First-principles data

Formula & Space group & System & Method & Remark & Result \\
\hline
CrIr2Rh & I-4m2 & - & MS0 & - & DOS within ~0.2 eV of E_F 0.756 states/eV per atom; Fermi velocity averaged over the Fermi surface 4.457 10⁵ m/s; near-E_F spin polarization 21.72 %; largest local magnetic moment (spin contribution) 1.918 μB \\
Hf3Co4Si4 & Immm & neutral Co-on-Hf antisite (6-fold site), 33-atom cell, from the pure elements & AM05 & doubtful: it includes the strain energy of another functional's geometry & formation energy E_f 3.3 eV \\